Calculated properties

## C1 Hf1 N2 Nb2 (space group #164)
PBEsol results
density of states within about 0.2 eV of the Fermi energy: 0.360 states/eV per atom
orientationally averaged unscreened plasma frequency: 7.237 eV
intraband plasma frequency ωp (E ∥ ab): 7.417 eV
intraband plasma frequency ωp (E ∥ c): 6.865 eV
⟨ρλ⟩ (orientational average): 7.563 10⁻¹⁶ Ω m²
product of resistivity and electron mean free path in the ab plane: 7.232 10⁻¹⁶ Ω m²

## Al1 Gd2 Ru2 (space group #64)
PBE+U results
magnetic moment per atom: 2.83 μB per atom

## C3 Hf1 Nb1 Ta1 (space group #156), -2% uniaxial deformation along [0001]
PBE results
lattice constant a: 3.223 Å
lattice parameter c: 7.691 Å
theoretical density: 11.72 g/cm3
nearest-neighbor distance averaged over all atoms: 2.247 Å
shortest center-to-vertex distance in the C coordination polyhedron: 2.224 Å
maximum first-shell bond length around carbon: 2.300 Å

## HfNb2C3 (space group C2/m), C2/m order with 44% unlike pairs
r²SCAN results
density of states within about 0.4 eV of the Fermi energy: 0.305 states/eV per atom

## AgS (space group C2/c)
PBEsol results
S-site bond length averaged over the 3 nearest neighbours: 2.447 Å

## Hf1 O6 Ru1 Sr2 (space group #123), under 2 GPa pressure
PBE results
lattice constant a: 4.035 Å
lattice parameter c: 8.089 Å
theoretical density: 6.947 g/cm3
nearest-neighbor distance averaged over all atoms: 2.166 Å
Hf-site bond length averaged over the 6 nearest neighbours: 2.032 Å

## Bi2S3, sheet, +6% uniaxial strain along a shortest lattice vector
PBE+D3 results
remark: doubtful
orientationally averaged effective hole mass (harmonic average): 0.719 m_e

## wolframite-type scandium niobate (space group #13)
PBEsol results
Sc-site bond length averaged over the 6 nearest neighbours: 2.113 Å